{"formula": "ZrO2", "sg": "Pca21", "case": "Ce on Zr's site, in the growth that favours it most, with chemical potentials relative to the elements of -4.6 eV for Ce and -4.62 eV for Zr", "xc": "r²SCAN with HSE06 band edges", "remark": "not checked against measurements", "defect formation energy at the valence band maximum (q = +2) [eV]": -0.52, "defect formation energy at the valence band maximum (q = 0) [eV]": 0.65, "defect formation energy at the valence band maximum (q = -1) [eV]": 4.34, "defect formation energy at mid-gap [eV]": 0.65}